First-principles data

* cubic strontium calcium niobium oxide Sr4CaNb3O12 (space group Im-3m, No. 229): r²SCAN colour CIELAB (L*) 38, colour CIELAB (a*) -3, colour CIELAB (b*) -6, colour CIELAB (C*) 7
* BaGdO3 (space group R-3c): r²SCAN colour CIELAB (L*) 65, colour CIELAB (a*) 13, colour CIELAB (b*) 88, colour CIELAB (C*) 89